Computed values

Within LDA, Ni<sub>3</sub>Co<sub>3</sub>Al<sub>2</sub> [P-6m2, No. 187] is found to have a net magnetic moment of 0.49 μB per atom.
CoZn [P6/mmm] (spins ferromagnetic) was studied in WC, where its net magnetic moment equals 0.64 μB per atom.
Ni<sub>3</sub>Sn [R-3m, No. 166] (lattice parameters set to Ni<sub>3</sub>Fe values) was studied in PBE, where its net magnetic moment equals 0.18 μB per atom.
Mn2ReCSn [P4/mmm] (-0.5% biaxial strain in the (001) plane) was studied in SCAN, where its net magnetic moment equals 1.01 μB per atom.